Computed values

Ga2ZnGeO6 (P-3m1) by rVV10 → lowest zone-center optical phonon frequency (negative if imaginary) 44.46 1/cm